{"compound": "clean amorphous Al2O3", "system": "surface Al atom (bonded to 3 O, and to N of the adsorbate; 0.2 Å below the adsorbate-free surface's top heavy atom) beside intact adsorbed HNMe2, adsorbed at an areal density of 0.90/nm²", "method": "PBEsol ΔSCF on r2SCAN+rVV10 geometries", "remark": "one small patch, and a learned potential made the glass", "Al 2p3/2 core-level shift with respect to the substrate line [eV]": -0.77}
{"compound": "CuBr(110)", "system": "reaction Cu* + PMe3(g) → Cu(PMe3)* at a top Cu atom (originally bonded to 3 Br), 1.78 nm² cell", "method": "HSE06-D3(BJ)//r2SCAN+rVV10", "remark": "not checked against measurements; the whole slab distorted, so it may not be the real surface", "reaction energy of ligand uptake [eV]": -1.58}
{"compound": "the aqueous cleavage of the Si-O bond of Si(OH)3-OHf(OH)3 (a cluster model of a silicate of Hf) by H3PO4", "system": "3 further explicit waters, etchant at 1 mol/L, associative path", "method": "ωB97M-V/C-PCM//B3LYP-D4", "remark": "this method missed its lab check; the change with temperature is unreliable; the metal has fewer neighbors than in many solids, so may react far more easily than its film; the metal may hold too few waters; forms with a further bridge, which can be much lower, were left out", "per-bond log10 TST rate (rate in s⁻¹) for 1 M etchant at T = 80 °C": 0.4, "per-bond log10 TST rate (rate in s⁻¹) for 1 M etchant at T = 160 °C": 2.6}
{"compound": "Si,Ce co-doped antipolar orthorhombic Pbca HfO2 with 3.12% Si and 3.12% Ce on the cation sites", "system": "relaxed lattice parameters and positions (zero stress), one Hf30SiCeO64 SQS, no configurational averaging", "method": "DFT (PBEsol)", "remark": "not checked against measurements", "shortest pseudocubic lattice parameter [Å]": 4.995, "intermediate axis length of the pseudocubic unit cell [Å]": 5.058, "longest pseudocubic lattice constant [Å]": 5.211}